Fe3CoPdCu (space group P3m1) by LDA → magnetization M 1.57 μB per atom